Computed values

According to DFT (r2SCAN), Mn2TaGa (space group Fm-3m) has a shortest Mn–Ga bond length of 2.66 Å and a shortest Mn–Ta bond length of 2.66 Å.
At the DFT (r2SCAN) level, Mg2Pd8Ga (space group C2/m, #12) shows a Vzz at the Mg nucleus of -0.42 ×10²¹ V/m², a quadrupole asymmetry parameter for magnesium of 0.34, a Mg quadrupolar coupling constant CQ (absolute value) of 2.03 MHz, a highest NQR transition frequency for Mg of 0.597 MHz, a Vzz at the Ga nucleus of -3.24 ×10²¹ V/m² and a quadrupole asymmetry parameter for gallium of 0.72.
At the r2SCAN+rVV10 level, LiBiSnCl6 (space group P-31c) shows a n(Bi 6s) per atom summed over filled states of 2.0, an occupied Bi 6s band centre relative to the VBM of -9.72 eV, a n(Bi 6p) per atom summed over filled states of 1.8, a n(Sn 5s) per atom summed over filled states of 1.9, an occupied Sn 5s band centre relative to the VBM of -4.67 eV and a n(Sn 5p) per atom summed over filled states of 1.3.
According to DFT (r2SCAN), Sc3AuO (space group I4/mcm, #140) has a DOS(EF) (with SOC) of 0.25 per eV per atom.